Simulation summary

Within r²SCAN, Cr2B (Fddd) (+4.5% uniaxial strain along [100], other dimensions held) is found to have an energy relative to the unstrained cell of 31.35 meV/atom and a uniaxial stress, positive in tension of 23.03 GPa.